Computed values

We ran HSE06 on r2SCAN+rVV10 geometries on Ba/Ta co-doped tetragonal ZrO2 (P42/nmc) with 6.25% Ba and 12.5% Ta on the cation sites (stress-free, one quasi-random Zr26Ta4Ba2O64 cell) (remark: not checked against measurements; the tetragonal cell is distorted, and is tetragonal only on average) and found that its highest filled level relative to the polar Pca21 phase's (aligned at the anions) is -0.32 eV and its lowest empty level relative to the polar Pca21 phase's (aligned at the anions) is 0.08 eV.
We ran HSE06 on r2SCAN+rVV10 geometries on P21/c ZrO2 co-doped with 3.12% Sc on the cation sublattice and 1.56% H on the anion sublattice (stress-free, one quasi-random Zr31ScO63H cell) (remark: not checked against measurements) and found that its highest filled level relative to the polar Pca21 phase's (aligned at the anions) is -0.02 eV and its lowest empty level relative to the polar Pca21 phase's (aligned at the anions) is -0.23 eV.
When non-polar orthorhombic (Pbcn) HfO2 with Ba on 6.25% of the cation sites and Mo on 6.25% of the cation sites (stress-free, one quasi-random Hf28Ba2Mo2O64 cell) is calculated with HSE06 on r2SCAN+rVV10 geometries (remark: not checked against measurements), the highest filled level relative to the polar Pca21 phase's (aligned at the anions) is -0.24 eV and the lowest empty level relative to the polar Pca21 phase's (aligned at the anions) is 0.22 eV.